## BaPt2SnSb in P21/m, (100) surface
r2SCAN results
vacuum work function: 3.8 eV

## ScInS$_{3}$(112) surface in I4$_{1}$/amd
r2SCAN+rVV10 results
surface energy γ: 0.6 J/m^2

## Pb$_{3}$TiO$_{5}$ in Pmmn
r2SCAN results
net spin moment: 0.0 Bohr magnetons per atom

## LaZrPt in P4/nmm
r2SCAN results
net spin moment: 0.0 Bohr magnetons per atom